Calculated properties

crystal	space group	system	experiment	theory	remark	ionization potential [eV]
Ga2AlPAs2	Imm2	(010) surface, 12.0 Å film	-	LDA	-	5.25
BiSbSeTe2	P21/m	nanosheet, thickness of 2 layers	-	HSE	-	5.12
HfSSe	P3m1	nanosheet, 1L	-	r²SCAN	doubtful	6.01
GaInPAs	P3m1	(11-20) surface, t_film = 8.3 Å	-	PBE+D3	-	5.28
antifluorite PtK2Cl6	-	(1 1 1) surface, t_film = 5.8 Å	-	LDA	-	6.67
pilsenite (Bi4Te3)	-	(11-20) surface, t_film = 8.9 Å	-	GGA-PBE	-	4.16
CdO	Fm-3m	(0 0 1) surface, t_film = 14.1 Å	-	HSE	-	5.71
tiemannite (HgSe)	-	(1 1 0) surface, t_film = 8.9 Å	HgSe (F-43m): ionisation energy = 5.8 eV (photoelectric threshold)	RPBE	-	5.25
GeSi3	P2/m	(0 0 1) surface, H-terminated 20.3 Å slab	-	GGA-PBE	-	4.37
Ge2Sb2Se5	P-3m1	nanosheet, thickness of 2 layers	-	LDA	-	5.24
zinc-blende GaAs	F-43m	(1 1 0) surface, t_film = 4.1 Å	ionisation energy = 5.47 eV ((110) face, 300 K, photoelectric threshold)	MS2	-	5.42
PtS2	P-3m1	nanosheet, thickness of 2 layers	-	rev-vdW-DF2	-	5.59
Bi2Sb2STeSe4	Pm	nanosheet, thickness of 2 layers	-	LDA	doubtful	5.73
CdCl2	R-3m	nanosheet, thickness of 3 layers	-	HSE06@PBE	-	8.94
Al2AsSb	R3m	(11-20) surface, t_film = 4.2 Å	-	HSE	-	5.83
MoO3-II	-	nanosheet, thickness of 2 layers	MoO3 (Pnma): ionisation energy = 9.5 eV	HSE06@PBE	-	9.57
InScYN3	-	slab cut parallel to the (010) plane, ca. 7 Å thick, in the ordered crystal's own setting, outermost Y sites occupied by Al	-	GGA-PBE	-	4.67
Bi2O2Se	I4/mmm	(1 0 1) surface, t_film = 7.4 Å	Bi2O2Se (I4/mmm): ionisation energy = 5.1 eV (n-type, valence band level)	PW91	-	4.53
cubic diamond (C)	-	(1 1 1) surface, H-terminated 16.4 Å slab	-	GGA-PBE	-	3.58
SnPbI4	P2/m	nanosheet, 1L	-	HSE06@PBE	-	6.33
ZrHfO4	P21/m	(0 0 1) surface, t_film = 7.1 Å	-	HSE06@PBE	doubtful: the cells may differ in a second way, such as a distortion that only some of them made, so their differences needn't come from the stated change	7.04
3R-GaSe	-	nanosheet, thickness of 2 layers	GaSe (phase not stated): ionisation energy = 5.4 eV	revPBE+D3(BJ)	-	5.44
GeSc2Se2Te2	Imm2	(1 0 0) surface, t_film = 8.3 Å	-	LDA	-	4.67
NbTaAsP	Imm2	(0 1 0) surface, t_film = 3.4 Å	-	GGA-PBE	-	4.86
BiNaTe2	R-3m	(11-20) surface, t_film = 4.5 Å	-	AM05	-	4.79
MgCO3	Pnma	(110) surface, 9.4 Å film	-	HSE	-	7.94
B1 CsI	-	(1 1 0) surface, t_film = 11.1 Å	CsI (Pm-3m): ionisation energy = 6.45 eV (photoelectric threshold)	GGA-PBEsol	-	5.20
ZnGeN2	R3m	(11-20) surface, t_film = 9.7 Å	-	GGA-PBEsol	-	5.40
GeCrTe3	-	sheet	-	GGA-PBEsol	-	5.03
rhombohedral InSe	-	nanosheet, thickness of 3 layers	-	HSE06@PBE	-	5.86
SnBaS2	-	slab cut parallel to the (010) plane, roughly 12 Å in thickness, outermost Ba sites occupied by Ca	-	r2SCAN+rVV10	-	4.52
AlGa2P3	Imm2	(1 0 0) surface, t_film = 5.8 Å	-	GGA-PBE	-	5.40